Calculated properties

| Compound | Symmetry | Theory | Result |
|---|---|---|---|
| InBi2 | P21/m | r2SCAN+rVV10 | EFG tensor eigenvalue Vzz for In 6.76 ×10²¹ V/m²; indium electric field gradient (EFG) asymmetry parameter 0.93; absolute value of eQV_zz/h at the indium nucleus 126 MHz; highest zero-field quadrupole resonance frequency of the In nuclei 19.5 MHz |
| FePt5Cu2 | I4/mmm | DFT-r2SCAN | real part of the dielectric function at 633 nm -12; imaginary part of the relative permittivity at 633 nm 31 |
| La3IrSn2 | Pnma | DFT-r2SCAN | maximum ρλ over the transport axes 293 ×10⁻¹⁶ Ω m² |
| Ni5Au3 | Cmmm | DFT-r2SCAN | avg. Bader vol. (Ni) 10.9 Å3; avg. Bader vol. (Au) 17.0 Å3 |